Task: estimate the DFT-LDA result for β-Si$_3$N$_4$ (P63 before optimization).
Answer: total-energy difference E − E_P63/m 0.00 meV/atom